First-principles data

crystal & space group & case & method & remark & result \\
\hline
MoHfN2 & P-3m1, #164 & -2% biaxial strain in the (11-20) plane & PET-MAD-S 1.6 (machine-learned potential) & - & volume 10.8 Å^3/atom \\
Yb2SO & P4/mmm, #123 & +2% biaxial strain in the (001) plane & MACE-MPA-0+D3(BJ) (machine-learned potential) & - & strain energy per atom 11.35 meV atom⁻¹; mean in-plane stress σ_∥ (positive = tensile) 4.911 GPa \\
Fe7Pt8Ni & Cmmm & -1% biaxial strain in the (001) plane & PBEsol & - & maximum first-shell Pt–neighbour separation r_max 2.701 angstrom; out-of-plane strain ε_⊥ for the (001) orientation 0.652 % \\
GaCuSi & P4/nmm, #129 & -4.5% biaxial strain in the (001) plane, other dimensions held & LDA & doubtful & strain energy per atom 47.93 meV atom⁻¹ \\
GeSi2O6 & C2, #5 & +2% biaxial strain in the (001) plane & rigid-ion Morse (force field) & - & strain energy per atom 2.467 meV atom⁻¹; mean in-plane stress σ_∥ (positive = tensile) 1.426 GPa \\
In6AlP3Sb4 & R3m & at 1 GPa & PBEsol & - & minimum optical phonon frequency ω_min at the Γ point (imaginary modes negative) 21.33 cm⁻¹ \\
Al6P4SbAs & Pm, #6 & - & PET-MAD-S 1.6+D3(BJ) (machine-learned potential) & without LO-TO splitting & top zone-centre optical mode 440 cm⁻¹ \\
Ba3PBi & P-6m2, #187 & - & PET-OMat-S (machine-learned potential) & - & elastic constant C11 26.84 GPa; elastic constant C12 26.86 GPa; elastic constant C13 9.39 GPa; elastic constant C33 44.71 GPa; elastic constant C44 5.73 GPa \\